- RhRuO4(001) slab [P2_1/c, no. 14], film 5.1 angstroms in thickness: DFT (PBE) nearest-neighbor distance averaged over all atoms 1.891 angstrom, film thickness measured between the outermost atomic centers 4.042 angstrom, shortest nearest-neighbor distance 1.830 angstrom
- CuSb2GaSe5 [P3m1, no. 156], ultrathin sheet, thickness of 2 layers: PBE+D3(BJ) nearest-neighbor distance averaged over all atoms 2.691 angstrom, thickness t measured between outermost atomic centres 28.10 angstrom, avg. interlayer spacing 15.37 angstrom